Ru in place of one Al atom 1.1 Å below the Al-terminated Al3Ta(110) surface by BEEF-vdW on rescaled rev-vdW-DF2 geometries (remark: the same calculation in rev-vdW-DF2 missed its lab check on pure metals) => substitution energy (Ru taken from solid Ru, Al returned to solid Al) 0.49 eV, segregation energy (from the like site 4.0 Å deep, negative if this site is favored) -0.66 eV
free-standing h-BN monolayer with one B vacancy and one Se atom on its surface by r2SCAN+rVV10 (remark: barely checked against measurements) => binding energy (at its deepest site, against the free atom, positive if bound) 5.63 eV, energy relative to an adatom on the pristine sheet (at its deepest site) -5.18 eV
Mg2Ni3P in R-3m, no. 166, monocrystalline with (0001) top facet, current flow in the plane of that facet and normal to [11-20], zero surface specularity by r2SCAN + a Boltzmann size-effect model (remark: not checked against measurements; its bulk resistivity comes from a calculation that missed its lab check) => thin-film resistivity at 295 K (5 nm thick) 45.1 μΩ cm, thin-film resistivity at 295 K (10 nm thick) 35.2 μΩ cm, thin-film resistivity at 295 K (20 nm thick) 30.0 μΩ cm
interstitial F at the coincidence interface of Al3Sc(111) with Ti-terminated TiN(111), one solute atom per 0.87 nm², matched at 1:4 surface cells, rotated by 0°, TiN strained by -3.4% and -3.4% by r²SCAN (remark: this method missed its lab check; an idealized interface, with no sites tried inside the TiN; the conductor would break within itself first) => Rice-Wang change in the work of separation per solute atom (negative if embrittling) (solute on the Al3Sc fracture surface) -1.83 eV, change in the work of separation per area (solute on the Al3Sc fracture surface) -0.34 J/m²
bare Ru(0001), HfCl4 adsorbed on a full inhibitor layer of HCOOH (bound by HCOOH → CHO2* + ½ H2; 7.6 per nm²), less one molecule per cell,, 1.57 nm² cell by rev-vdW-DF2//r2SCAN+rVV10 (remark: not checked against measurements; the inhibitors move aside, over an unknown barrier) => molecular adsorption energy (negative if bound) -1.62 eV
the aqueous equilibrium [Sb(OH)3] + C2H8O7P2 ⇌ [Sb(C2H6O7P2)(OH)(H2O)2], ligand, in any protonation state: 1-hydroxyethane-1,1-diphosphonate by PBE0-D3(BJ)/SMD//B3LYP-D4 with 12 explicit outer waters (remark: not checked against measurements, and ωB97M-V/SMD's mean absolute error on binding constants is 1.8 log units) => log10 of the equilibrium constant at 25 °C 3.9
a-SiOC (9 at.% C, H-free, Si42C10O64 supercell), reaction Si-C + NH3 → Si-NH2 + H-C of one molecule with one Si-C bond, local geometry of one 1.94 Å bond selected for an energetically low transition state: target Si linked to 3 O and 1 C, outgoing C to 4 Si with back bonds at 106°, 110° and 114° to the reacting bond by rev-vdW-DF2 on r2SCAN+rVV10 geometries (remark: the same calculation in r2SCAN+rVV10 missed its lab check on reaction energies; the glass is a bond-switching model) => reaction energy (from the free gas and the empty glass, negative if favourable) -0.44 eV
α-Al2O3 in R-3c, interstitial O next to interstitial O, in its lowest form at each charge by HSE (remark: not checked against measurements) => relaxation volume (charge 0) 25.1 Å³, slope of the formation energy with tensile biaxial strain in the (001) plane (charge 0) -328 meV/%, slope of the formation energy with tensile strain under uniaxial stress along [100] (charge 0, minimum over orientations) -128 meV/%, slope of the formation energy with tensile strain under uniaxial stress along [100] (charge 0, maximum over orientations) -108 meV/%